First-principles data

Task: estimate the r²SCAN+rVV10 result for a surface Ge atom (bonded to 3 Ge, and to Ga of the adsorbate; 0.1 Å above the adsorbate-free surface's top heavy atom) beside the adsorbed product of the step Ge-H* + GaMe3 → Ge-GaMe2* + CH4 on H/Ge(100)-(2×1) (1 ML, one H per dimer atom) (areal coverage of 0.78 per square nanometer) (remark: the product may have lower forms).
Answer: length of the shortest germanium–germanium bond 2.46 Å, d_max(Ge–Ge) 2.52 Å and germanium–gallium bond distance to the adsorbate 2.45 Å